DFT results

Calculations on Ge₅Se₅S (space group Cm) with LDA yield an enthalpy of formation of -0.27 eV/atom.
Calculations on PtLa₂Ba (space group R3̄m) with HSE yield an enthalpy of formation of -0.61 eV/atom.
Calculations on HgGaSbSe (space group R3m) with HSE yield an enthalpy of formation of -0.33 eV/atom.
With GGA-PBEsol, we obtain for Sr3RuFe2O9 (space group P4/mmm) an enthalpy of formation of -2.05 eV/atom.
Calculations on Bi₃Al₂Ga (space group P3m1) with optPBE-vdW yield an enthalpy of formation of 0.02 eV/atom.
Calculations on MnSr₂O₃ (space group C2/c) with r²SCAN (remark: not the ground state) yield an enthalpy of formation of -2.63 eV/atom.
With optB88-vdW, we obtain for C₆H₁₀Cl₄N₄Pd (space group P1̄) (remark: doubtful: it includes the strain energy of another functional's geometry) an enthalpy of formation of -0.28 eV/atom.
With RPA@r2SCAN, we obtain for Li5BiO5 (space group C2/m) an enthalpy of formation of -1.80 eV/atom.
Calculations on Ga₅Sr₅Si (space group P6̄m2) with r²SCAN yield an enthalpy of formation of -0.47 eV/atom.
Calculations on Au₂PbSiSe₄ (space group I222) with r²SCAN yield an enthalpy of formation of -0.36 eV/atom.
With MS2, we obtain for distrontium divanadate (Sr₂V₂O₇) (space group C2/m) (remark: doubtful: it includes the strain energy of another functional's geometry) an enthalpy of formation of -2.77 eV/atom.
With r2SCAN+D3(BJ), we obtain for sulfur(IV) oxide (SO₂) (space group Aea2) an enthalpy of formation of -1.14 eV/atom.